{"formula": "Ag3Al4", "sg": "I4/mmm", "case": "Cd dopant on an Al site (next to 4 Ag and 8 Al), 1 in every 20 substituted", "xc": "PBEsol", "substitution energy [eV]": 0.35}
{"formula": "2H-molybdenum diselenide", "case": "Bi dopant on a Mo site, 1 in every 8 substituted", "xc": "PET-OMat-S+D3(BJ) (machine-learned potential)", "substitution energy [eV]": 4.73}
{"formula": "Sn2Ge5Si", "sg": "P3m1", "case": "As substituting for Sn (next to 3 Ge and 1 Si), 1 in 8", "xc": "PBEsol", "substitution energy [eV]": 0.26}
{"formula": "rock-salt scandium phosphide", "case": "Hf dopant on a Sc site, 1 in every 16 substituted", "xc": "r2SCAN", "substitution energy [eV]": 0.18}
{"formula": "Mg3ZnO4", "sg": "Pm-3m", "case": "Ga dopant on a Zn site, 1 in every 4 substituted", "xc": "PBE", "substitution energy [eV]": 1.07}
{"formula": "Ga3Al3As2Sb4", "sg": "P1", "case": "Si dopant on a Sb site (site 2 of 4), 1 in every 8 substituted", "xc": "LDA", "remark": "doubtful: it includes the strain energy of another functional's geometry", "substitution energy [eV]": 0.70}
{"formula": "MgSn2SSe2", "sg": "P-3m1", "case": "N substituting for S, 1 in 4", "xc": "PBE", "substitution energy [eV]": 2.58}
{"formula": "half-Heusler ScAuSn", "sg": "F-43m", "case": "As dopant on a Sn site, 1 in every 8 substituted", "xc": "r2SCAN", "remark": "doubtful: it includes the strain energy of another functional's geometry", "substitution energy [eV]": 0.68}
{"formula": "tungsten", "case": "substitutional Zn atom, 1 in every 32 substituted", "xc": "PBEsol", "remark": "doubtful", "substitution energy [eV]": 1.07}
{"formula": "β-molybdenum disilicide", "case": "Sn dopant on a Mo site, 1 in every 9 substituted", "xc": "r2SCAN", "substitution energy [eV]": 7.15}
{"formula": "TiSn3S4Se4", "sg": "P3m1", "case": "Al dopant on a Sn site (next to 6 Se), 1 in every 9 substituted", "xc": "PBE+D3(BJ)", "substitution energy [eV]": -0.67}
{"formula": "Na4Au2CSe", "sg": "Amm2", "case": "Te dopant on a Se site, 1 in every 4 substituted", "xc": "PW91", "remark": "doubtful: it includes the strain energy of another functional's geometry", "substitution energy [eV]": 0.64}
{"formula": "MnNi3Al2", "sg": "P4/mmm", "case": "Ga dopant on a Ni site (next to 8 Al), 1 in every 12 substituted", "xc": "r2SCAN", "substitution energy [eV]": 1.87}
{"formula": "TiWAl6", "sg": "P4/mmm", "case": "vanadium dopant on a W site, 1 in every 4 substituted", "xc": "r2SCAN", "substitution energy [eV]": -0.73}
{"formula": "Ti6AlSiC4", "sg": "P-6m2", "case": "O dopant on a C site (site 1 of 2), 1 in every 16 substituted", "xc": "MACE-MPA-0 (machine-learned potential)", "substitution energy [eV]": -3.31}
{"formula": "Sn3Si5", "sg": "P3m1", "case": "Ga dopant on a Si site (site 4 of 5), 1 in every 20 substituted", "xc": "LDA", "remark": "doubtful: it includes the strain energy of another functional's geometry", "substitution energy [eV]": -0.03}